DFT results

Crystal & Method & Remark & Result \\
\hline
TiAlN$_2$(001) [rock salt (100)] on As$_2$Se$_3$(010), fit 2 & r²SCAN+rVV10 with HSE06 band edges & this method failed a lab check: a barrier's change between two metals on one substrate & barrier height Φ$_{Bn}$ 0.901 eV; barrier height Φ$_{Bp}$ 1.06 eV \\
Fe(110) on BaWO$_4$(101) & r²SCAN+rVV10 with HSE06 band edges & - & barrier height Φ$_{Bn}$ 1.86 eV \\
NbC(100) on tetragonal GeO$_2$(100) & r²SCAN+rVV10 with HSE06 band edges & this method failed a lab check: a barrier's change between two metals on one substrate & barrier height Φ$_{Bn}$ -0.0186 eV; barrier height Φ$_{Bp}$ 3.77 eV \\
NbB$_2$(10-11) on YVO$_4$(110) & r²SCAN+rVV10 with HSE06 band edges & this method failed a lab check: a barrier's change between two metals on one substrate & barrier height Φ$_{Bn}$ 0.411 eV; barrier height Φ$_{Bp}$ 4.04 eV \\
Be(10-10) on LaVO$_4$(001) & r²SCAN+rVV10 with HSE06 band edges & this method failed a lab check: a barrier's change between two metals on one substrate & barrier height Φ$_{Bn}$ 0.618 eV; barrier height Φ$_{Bp}$ 4.50 eV \\
NbSb$_2$(001) on YNiBi(110) & r²SCAN+rVV10 with HSE06 band edges & this method failed a lab check: a barrier's change between two metals on one substrate & barrier height Φ$_{Bn}$ 0.255 eV; barrier height Φ$_{Bp}$ -0.0359 eV \\
I4/mmm In(001) on Fm-3m MgO(100) & r²SCAN+rVV10 with HSE06 band edges & this method failed a lab check: a barrier's change between two metals on one substrate & barrier height Φ$_{Bn}$ 3.74 eV; barrier height Φ$_{Bp}$ 2.96 eV \\
ZrN(100) on CuInTe$_2$(001) & r²SCAN+rVV10 with HSE06 band edges & this method failed a lab check: a barrier's change between two metals on one substrate & barrier height Φ$_{Bn}$ 0.732 eV; barrier height Φ$_{Bp}$ 0.0992 eV \\